Computed values

an isolated Ru adatom on 2 ML of pseudomorphic Ru on Cu(111) was studied in GGA-PBEsol (remark: probably depends on the cell's size; functionals disagree on its spin; the added element's arrangement is assumed), where its nearest-neighbour distance to Ru at the saddle point for the most facile hop equals 2.37 angstrom, its transition-state height above the clean surface's topmost atom, for the lowest-barrier hop equals 1.73 angstrom, its Bader charge at the saddle point of the lowest-barrier hop equals 0.00 e and its unsigned Hirshfeld spin moment of the adatom in the transition state for the easiest hop equals 0.00 μB.